DFT results

- Pd4AgO8 [C2/m]: r²SCAN-L density of states within about 0.4 eV of the Fermi energy 0.546 states/eV per atom
- CdGeTeO6 [P312], (11-20) facet, 7.6 Å thick film: r²SCAN+rVV10 electron affinity χ 6.3 eV
- Ba2Sr2Pd [P4/mmm], neutral Sr vacancy (10-fold site), relative to the pure elements, supercell of 30 atoms: BEEF-vdW (remark: doubtful: it includes the strain energy of another functional's geometry) E_f 1.5 eV
- Co5Cu2 [R-3m]: BEEF-vdW density of states within about 0.2 eV of the Fermi energy 0.873 states/eV per atom, spin polarization P close to the Fermi level -65.80 %, max. atomic spin moment m_s 1.650 μ_B
- MgSc3N [P1], As substituting for N (site 2 of 2), 1 in 6: HSE06 hybrid DFT substitutional energy 2.5 eV
- Fe2Ir5Rh5 [P-1], neutral Ir vacancy (next to 3 Fe, 3 Ir and 6 Rh), relative to the pure elements, supercell of 36 atoms: SevenNet-l3i5 (machine-learned potential) (remark: not the ground state) E_f 1.3 eV
- rock-salt tantalum(IV) carbide, substitutional Ge on the C site, 1 out of 27: optPBE-vdW substitutional energy 4.2 eV
- CoAu5, (101)-oriented film, slab thickness ca. 11 Å, Miller indices {331} in the underlying cubic lattice, Ag substitution at the outermost Au positions: HSE06 hybrid DFT work function 4.2 eV
- Sn3Te [P4/mmm], (110) facet, 12.3 Å thick film: GGA-PBEsol (remark: doubtful) density of states within about 0.2 eV of the Fermi energy 0.441 states/eV per atom
- Nb12Bi3Sb [Fm-3]: r2SCAN meta-GGA volume 19 Å³ per atom
- FeSeS [P21/c], substitutional Sb on the S site, 1 out of 8: HSE06 hybrid DFT (remark: doubtful: it includes the strain energy of another functional's geometry) substitutional energy 2.2 eV
- WAlC2 [P3m1], substitutional Si on the C site (next to 1 Al and 3 W), 1 out of 18: GGA-PBEsol density of states within about 0.4 eV of the Fermi energy 0.332 states/eV per atom